r2SCAN molecular dynamics gives the recoil ejection of Ru from the surface of clean Ru(0001) surface after addition of 5.3 O/nm² (kick along the outward normal to the Ru atom, which has 9 Ru-Ru and 2 Ru-O bonds to the surface and lies 1.21 Å below the highest atom, 0.76 nm² cell at 0 K) (remark: not checked against measurements) an outward kinetic energy of the emitted ruthenium atom far from the surface, estimated for a recoil of 11.19 eV of 0.17 eV and an outward kinetic energy of the emitted ruthenium atom far from the surface, estimated for a recoil of 12.51 eV of 2.05 eV.